Computed values

formula & symmetry & functional & v_F (rms) [10⁵ m/s] \\
\hline
YPd2Si2 & I4/mmm & r²SCAN & 6.99 \\